Calculated properties

PBEsol run on Co (#194), self-supporting film (orientation (0001), thickness 2.97 nm), 15 ML, T = 300 K, I ∥ [112̄0], atomic-sphere projection finished: fraction of the ballistic conductance carried by layer 7 from the top = 6.6 %, fraction of the ballistic conductance carried by layer 8 from the top = 6.6 %
r2SCAN run on MoSi₂ (#139), self-supporting film (orientation (110), thickness 1.81 nm), slab of 8 atomic layers, ordered N adlayer (5.6 atoms/nm²) on the top surface, 300 K, transport along [11̄1̄], projected onto atomic spheres finished: G_layer/G_total (ballistic, layer 6 from the top, Mo/Si) = 7.0 %, G_layer/G_total (ballistic, layer 7 from the top, Mo/Si) = 8.8 %, G_layer/G_total (ballistic, layer 8 from the top, Mo/Si) = 40.4 %
r2SCAN run on Mo (Im-3m), free-standing 3 nm thick (111) film, 33 atomic layers, 300 K, current along [10-1], by projection on atomic spheres finished: fraction of the ballistic conductance carried by layer 13 from the top = 3.1 %, fraction of the ballistic conductance carried by layer 14 from the top = 3.4 %, fraction of the ballistic conductance carried by layer 15 from the top = 3.0 %, fraction of the ballistic conductance carried by layer 16 from the top = 3.6 %, fraction of the ballistic conductance carried by layer 17 from the top = 3.2 %
r2SCAN run on Al₃Sc (#221), self-supporting film (orientation (100), thickness 1.84 nm), 9 atomic layers thick, Al-terminated top and bottom, current in the [010] direction at 300 K, site-projected within atomic spheres finished: fraction of the ballistic conductance carried by layer 1 from the top (Al) = 6.9 %, G_layer/G_total (ballistic, layer 2 from the top, Al/Sc) = 18.0 %, fraction of the ballistic conductance carried by layer 3 from the top (Al) = 4.6 %, G_layer/G_total (ballistic, layer 4 from the top, Al/Sc) = 17.8 %, fraction of the ballistic conductance carried by layer 5 from the top (Al) = 5.4 %
r2SCAN run on NiAl (#221), self-supporting film (orientation (110), thickness 0.61 nm), slab of 3 atomic layers, ordered F adlayer (8.6 atoms/nm²) on the top surface, 300 K, transport along [001], projected onto atomic spheres finished: relative contribution of adsorbed fluorine to the ballistic conductance = 3.5 %, G_layer/G_total (ballistic, layer 1 from the top, Al/Ni) = 38.6 %, G_layer/G_total (ballistic, layer 2 from the top, Al/Ni) = 30.3 %, G_layer/G_total (ballistic, layer 3 from the top, Al/Ni) = 27.6 %
r2SCAN run on PtAl (P213), free-standing 1.58 nm diameter [100] nanowire, 66 atoms per repeat, as Al33Pt33, 300 K, current along the wire, by projection on atomic spheres (remark: the k-mesh may miscount a channel) finished: G_undercoordinated/G_total (ballistic) = 61.0 %
r2SCAN run on Ir (#225), self-supporting film (orientation (111), thickness 1.11 nm), slab of 5 atomic layers, ordered O adlayer (7.8 atoms/nm²) on the top surface, 300 K, transport along [101̄], projected onto atomic spheres finished: relative contribution of adsorbed oxygen to the ballistic conductance = 1.4 %, fraction of the ballistic conductance carried by layer 1 from the top = 17.5 %, fraction of the ballistic conductance carried by layer 2 from the top = 19.1 %, fraction of the ballistic conductance carried by layer 3 from the top = 16.7 %, fraction of the ballistic conductance carried by layer 4 from the top = 20.4 %, fraction of the ballistic conductance carried by layer 5 from the top = 25.0 %
r2SCAN run on Rh (Fm-3m), free-standing 0.64 nm diameter [100] nanowire, 9 atoms per repeat, 300 K, current along the wire, by projection on atomic spheres (remark: magnetic here, unlike the bulk, perhaps spuriously; functionals differ widely on its moments) finished: G_undercoordinated/G_total (ballistic) = 90.0 %